First-principles data

We ran DFT-r2SCAN on Sr2Mg15Zn2 (space group R-3m) and found that its Drude plasma energy ħΩ_p is 3.79 eV, its √⟨v_F²⟩ is 5.45 ×10⁵ m/s, its product of electrical resistivity ρ and carrier mean free path λ is 20.1 ×10⁻¹⁶ Ω m², its minimum plasma energy ħω_p is 3.49 eV, its highest plasma frequency ωp in any direction is 4.33 eV and its product of bulk resistivity and mean free path (ρ0λ) along the optimal axis is 15.6 ×10⁻¹⁶ Ω m².

When C10H11Br2CuNO5S (space group P-1) is calculated with r2SCAN+rVV10 shifted to the HSE06 gap, the direct absorption onset at α = 1 μm⁻¹ is 4.01 eV, the calculated onset energy in excess of the band gap Eg is 1.09 eV, the direct absorption onset at α = 10 μm⁻¹ is 4.06 eV, the direct absorption coefficient at 589 nm is 0.00 per μm and the theoretical maximum power conversion efficiency of a 0.5 μm thick solar cell from direct absorption is 0.8 %.

We ran DFT-r2SCAN on NiCu3Al6 (space group P3m1) and found that its 400–700 nm absorption cross section per volume of a sphere in water in the small-particle limit is 9.6 μm²/μm³ and its 700–1350 nm absorption cross section per volume of a sphere in water in the small-particle limit is 6.6 μm²/μm³.

We ran DFT-r2SCAN on CaBiF5 (space group C2/c) and found that its hull distance is 137 meV atom⁻¹, its E_coh is 4.43 eV atom⁻¹, its mass density is 4.39 g/cc and its E_form (SOC) is -3.089 eV atom⁻¹.

We ran DFT-r2SCAN on La2CoNi3Sb4 (space group P-4m2) and found that its compression modulus is 101 GPa.

When RhSi2O(PO4)3 (space group P321) is calculated with DFT-r2SCAN, the first-neighbor distance r(P–O) is 1.50 Å, the first-neighbor distance r(Si–O) is 1.59 Å and the first-neighbor distance r(Rh–O) is 2.02 Å.

When SrLa2RhO6 (space group P21/c) is calculated with DFT-r2SCAN, the hydrostatic pressure coefficient of the energy gap is -12.7 meV/GPa, the calculated ∂Eg/∂(ln V) is 1.72 eV, the calculated direct-gap volume deformation potential aV is 1.05 eV, the log-log slope of magnetic moment versus volume is 0.13 and the bulk modulus −V(∂P/∂V) is 136 GPa.

We ran DFT-r2SCAN on VFeRuGa (space group F-43m) and found that its net spin moment is 0.00 μ_B/atom.

When Ca3LaZn8 (space group R3m) is calculated with DFT-r2SCAN, the average Bader volume per Ca atom is 14.5 Å³, the average Bader volume per La atom is 24.2 Å³ and the average Bader volume per Zn atom is 21.5 Å³.

When Zr2AgN (space group Cmcm) is calculated with DFT-r2SCAN, the unscreened Drude ħω_p is 3.10 eV, the smallest eigenvalue of the unscreened plasma frequency tensor is 2.49 eV, the lowest plasmon energy is 14.14 eV, the LSPR quality factor −ε′/ε″ (λ = 633 nm) is 0.17, the total solar absorptance of an opaque surface is 43 % and the T_lum (film thickness 10 nm) is 28 %.

We ran r2SCAN+U+rVV10 on Fr2CrI4 (space group I4/mmm) and found that its heat of formation is -1.24 eV atom⁻¹.

We ran DFT-r2SCAN on CaAg2PdF6 (space group C2/m) and found that its hole effective mass at 3° from the c axis is 2.8 mₑ and its hole eff. mass (3° from bc-plane normal) is 21 mₑ.

We ran DFT-r2SCAN on Li3LuAs2 (space group P-3m1) and found that its principal component of the electric field gradient at the lutetium site is -2.45 ×10²¹ V/m², its quadrupole asymmetry parameter for lutetium is 0.00, its magnitude of e²qQ/h at the Lu site is 207 MHz, its highest NQR transition frequency for Lu is 44.3 MHz, its principal component of the electric field gradient at the arsenic site is 0.57 ×10²¹ V/m² and its quadrupole asymmetry parameter for arsenic is 0.00.

We ran DFT-r2SCAN on LaEu3Si4 (space group Pmm2) and found that its Drude plasma energy ħΩ_p is 1.95 eV, its √⟨v_F²⟩ is 2.57 ×10⁵ m/s, its product of electrical resistivity ρ and carrier mean free path λ is 37.3 ×10⁻¹⁶ Ω m², its minimum plasma energy ħω_p is 1.24 eV, its highest plasma frequency ωp in any direction is 2.84 eV and its product of bulk resistivity and mean free path (ρ0λ) along the optimal axis is 17.9 ×10⁻¹⁶ Ω m².

We ran DFT-r2SCAN on Ba2PuSbO6 (space group I4/m) and found that its Pu-projected spin moment magnitude from a calculation with spin-orbit coupling is 4.18 Bohr magnetons and its net spin moment with SOC is 4.86 μB per formula unit.

We ran r2SCAN+rVV10 on Na2CeUSe4 (space group P2/m) and found that its energy separation to the next valence band of the same spin is 0.00 eV.

We ran r2SCAN + SOC on Li2ThSnBr8 (space group P-1) and found that its valence-band spin-splitting energy is 0.00 meV, its spin-splitting parameter α of the valence band is 0.00 eV Å, its spin-splitting energy ΔE (CB) is 0.00 meV and its spin-splitting parameter α of the conduction band is 0.00 eV Å.

When PtCu5Ga2 (space group Pbam) is calculated with DFT-r2SCAN, the DOS at the Fermi level is 0.31 per eV per atom.

When SrSmCuSe2S (space group Cmcm) is calculated with DFT-r2SCAN, the heat of formation is -1.85 eV atom⁻¹.

We ran DFT-r2SCAN on Pd3Au2Ga8 (space group Cmmm) and found that its heat of formation is -0.35 eV atom⁻¹.

We ran DFT-r2SCAN on Pd8AsP2 (space group C2/m) and found that its heat of formation is -0.44 eV atom⁻¹.

We ran r2SCAN+U on colquiriite-type LiCaNiF6 and found that its AFM–PM transition temperature TN is 2.2 K, its magnetic transition temperature (MFA) is 2.7 K, its Weiss constant θ is 0.46 K, its magnon energy bandwidth is 0.60 meV and its maximum magnon velocity v_max is 0.16 km/s.

We ran DFT-HSE06 on Ba2EuReO6 (space group Fm-3m) and found that its calculated band-gap energy is 0.23 eV.

We ran r2SCAN+U on CrNbMoO6 (space group C2/c) and found that its calculated smallest direct gap is 0.84 eV.